Simulation summary

## Cu3VSTe3 (R3m)
DFT (PBEsol) results
elastic constant C33: 60.22 GPa
elastic constant C44: 21.84 GPa
highest zone-centre vibration of the computed cell: 415.6 cm⁻¹
Poisson's ratio (Hill average): 0.257
longitudinal speed of sound in a polycrystal: 3.492 km/s
transverse speed of sound in a polycrystal: 1.997 km/s

## PtNi2Cu3Al6 (Fmm2), iron substituting for copper (next to 8 Al, 4 Cu and 2 Ni), 1 in 6
HSEsol results
density of states within about 0.4 eV of the Fermi level: 0.212 states/eV per atom
spin polarisation near the Fermi level: -7.94 %
net spin moment of the cell: 2.051 μB
largest spin moment on one atom: 2.040 μB

## ordered Zr0.6Ti0.4N (I4/mmm), (001) slab, 11.1 Å film
r2SCAN meta-GGA results
surface energy: 1.3 J/m2

## CaMnAsH (P4/nmm), (100) slab, 7.6 Å film
HSE06 hybrid DFT results
density of states within about 0.2 eV of the Fermi level: 0.178 states/eV per atom
spin polarisation near the Fermi level: 34.34 %
largest spin moment on one atom: 3.951 μB

## Au5Cu2 (C2/c), (001) slab, 10.8 Å film
DFT (PBEsol) results
remark: doubtful: the cells may differ in a second way, such as a distortion that only some of them made, so their differences needn't come from the stated change
density of states within about 0.2 eV of the Fermi level: 0.277 states/eV per atom

## Cd3Zn3Se5Te (Cm), neutral tellurium antisite on the selenium site (site 2 of 5), 36-atom cell, from the pure elements
r2SCAN meta-GGA results
formation energy: 0.7 eV

## Li2Ta3N5 (C2/m), (110) slab, 7.7 Å film
r²SCAN+D3(BJ) results
ionization energy: 3.0 eV

## ZnP2 (Pna21), (100) slab, 13.8 Å film
WC results
ionization energy: 5.0 eV

## Ti4Nb3 (P21/m), neutral titanium vacancy (site 1 of 4), 28-atom cell, Nb-rich
HSE06 hybrid DFT results
remark: doubtful: it includes the strain energy of another functional's geometry
formation energy: 1.8 eV

## ordered Zr0.75Ti0.25As (P3m1)
r²SCAN+SOC results
density of states within about 0.2 eV of the Fermi level: 0.358 states/eV per atom

## LiGeBiTe3 (P3m1), (11-20) slab, 8.5 Å film
r2SCAN meta-GGA results
ionization energy: 4.8 eV

## BaIr4Ge6 (I-42m), (001) slab, 9.0 Å film
DFT (PBEsol) results
density of states within about 0.2 eV of the Fermi level: 0.453 states/eV per atom

## IrO2 (Pa-3), hydrogen substituting for oxygen, 6.25% H
r2SCAN meta-GGA results
density of states within about 0.4 eV of the Fermi level: 0.562 states/eV per atom

## ordered Zr0.6Ti0.4S2 (C2/m)
DFT-LDA results
remark: doubtful: the gap is so narrow that the bands may be inverted
mean electron effective mass: 0.82 m_e

## SnGe5SSe5 (Pm), neutral S-on-Ge antisite (site 3 of 5), 24-atom cell, from the pure elements
HSE06 hybrid DFT results
remark: doubtful: it includes the strain energy of another functional's geometry
formation energy: 1.7 eV

## ordered In0.6Al0.4P0.2As0.8 (Imm2), tin substituting for arsenic (site 4 of 4), 1 in 20
r2SCAN meta-GGA results
remark: doubtful: the moment doesn't fit the electron count, so bands are partly filled on this k-mesh
net spin moment of the cell: 0.505 μB
largest spin moment on one atom: 0.081 μB

## SrIrIn2Ga2 (Pmma)
r2SCAN meta-GGA results
lattice constant a: 8.340 Å
lattice constant b: 4.256 Å
lattice constant c: 7.328 Å

## Y4AuGaO (P21/m), neutral Au-on-Ga antisite, 28-atom cell
r²SCAN+SOC results
density of states within about 0.4 eV of the Fermi level: 0.472 states/eV per atom

## La3Zn2 (I4/mmm), gadolinium substituting for lanthanum (13-fold site), 1 in 15
DFT (PBEsol) results
lattice constant a: 3.733 Å
lattice constant c: 19.08 Å
mean distance from the doped site to its 13 nearest neighbours: 3.479 Å
change in volume per atom: -0.328 %

## Ti2Ni (Fd-3m)
rev-vdW-DF2 results
remark: doubtful: it includes the strain energy of another functional's geometry
formation energy: -0.3 eV/atom
measured: formation enthalpy = -83.68 kJ/mol (298 K)

## Ge4SeTe3 (P2/c), (010) surface, 16.5 Å film
r2SCAN meta-GGA results
electron affinity: 4.0 eV

## Ti4TaAl5 (P4/mmm), (110) surface, 7.9 Å film
r2SCAN meta-GGA results
density of states within about 0.2 eV of the Fermi level: 0.886 states/eV per atom

## LaAlO3 (Imma), germanium substituting for aluminum, 25% Ge
HSE06 hybrid DFT results
remark: doubtful
net spin moment of the cell: 0.222 μB
largest spin moment on one atom: 0.026 μB

## SrCu2O3 (Cmmm)
r²SCAN+SOC results
density of states within about 0.4 eV of the Fermi level: 0.297 states/eV per atom

## TiS2I2 (P-1), sheet, 2 layers
PET-OMat-S+D3(BJ) (machine-learned potential) results
cleavage energy: 0.3 J/m2

## Ca5Ge3 (I4/mcm), neutral calcium vacancy (5-fold site), 32-atom cell, Ge-rich
HSE06 hybrid DFT results
remark: doubtful: it includes the strain energy of another functional's geometry
formation energy: 1.8 eV

## Tl3OAt (P63/mmc)
DFT (PBEsol) results
formation energy: -0.6 eV/atom

## MgSc6In (P4/mmm)
DFT (PBEsol) results
density of states within about 0.4 eV of the Fermi level: 1.492 states/eV per atom

## MnCo3Ga4 (P4/mmm), (110) slab, 9.9 Å film
DFT (PBEsol) results
mean distance to the nearest neighbour: 2.434 Å
distance between the film's outermost nuclei: 8.369 Å
shortest distance between two atoms: 2.364 Å

## Ti2MnPt2CuAl2 (P-4m2), silicon substituting for aluminum, 1 in 8
DFT (PBEsol) results
substitution energy: 0.6 eV

## Ca8Sb5P (I-4), neutral B interstitial, 28-atom cell
DFT (PBEsol) results
density of states within about 0.4 eV of the Fermi level: 0.365 states/eV per atom

## SnGe13 (Imm2), neutral germanium vacancy (site 3 of 7), 28-atom cell, Sn-rich
DFT-LDA results
remark: doubtful: it includes the strain energy of another functional's geometry
formation energy: 1.8 eV